Compound, Space group, System, Theory, Remark, Result, experiment
Ru4CuPtAl6, C2/m, -, MACE-MPA-0 (machine-learned potential), -, volume 14 Å³ per atom, -
La2PdCu3, "Pmm2, no. 25", -, hybrid DFT (HSE06), doubtful: it includes the strain energy of another functional's geometry, formation energy -0.4 eV per atom, -
Mg2LaInSi, "I4mm, no. 107", -, PET-OMat-S (machine-learned potential), without LO-TO splitting, highest zone-center phonon 293 cm⁻¹, -
ordered Hg0.25Cd0.75S0.25Te0.75, "P3m1, no. 156", -, DFT-LDA, without LO-TO splitting, highest zone-center phonon 284 cm⁻¹, -
MgSnZn2O4, "Pmm2, no. 25", -, hybrid DFT (HSE06), -, computed smallest direct gap 0.331 eV, -
AuAgIn4, P4/mmm, -, hybrid DFT (HSE06), -, volume 24 Å³ per atom, -
Ca2Sn3Al, "P1, no. 1", -, DFT (PBEsol), -, lattice constant a 4.577 Å; lattice constant b 6.305 Å; lattice constant c 6.391 Å; density 4.932 g/cm³; mean distance to the nearest neighbour 2.955 Å; mean distance from Al to its 4 nearest neighbours 2.816 Å, -
BaAuGa2Si, I4mm, -, WC, -, volume 21 Å³ per atom, -
Au4AgSn3, "Pmm2, no. 25", uniaxially strained by +2% along [001], optB88-vdW, doubtful: it relaxed to a cell whose proportions differ from the given one's by over 8%, volume 23 Å³ per atom, -
In3AsS3, Cm, -, hybrid DFT (HSE06), -, computed band gap 1.2 eV, -
ordered In0.25Al0.75Sb0.25As0.75, "P3m1, no. 156", -, DFT (PBEsol), without LO-TO splitting, highest zone-center phonon 365 cm⁻¹, -
ZnPd2Si2, C2/m, -, DFT (PBEsol), -, density of states within about 0.4 eV of the Fermi level 0.306 states/eV per atom; highest zone-centre vibration of the computed cell 399.0 cm⁻¹, -
potassium nitrite (KNO2), "C2, no. 5", -, DFT (PBEsol), -, lowest optical phonon at the zone centre (negative if imaginary) 70.06 cm⁻¹; mean electronic relative permittivity 2.157; long-wavelength refractive index (mean over directions) 1.469, "KNO2 (R-3m): refractive index 1.466 (at 589 nm, in the basal plane)"
TiFeCuIn, F-43m, -, DFT (r2SCAN), not the ground state; doubtful, lowest optical phonon at the zone centre (negative if imaginary) 154.2 cm⁻¹, -
Ca2MnN2, C2/m, -, optB88-vdW, -, magnetic moment 0.0 μB per atom, -
ordered GeS1.5Se0.5, "P-3m1, no. 164", -, HSE06+D3(BJ), -, volume 19 Å³ per atom, -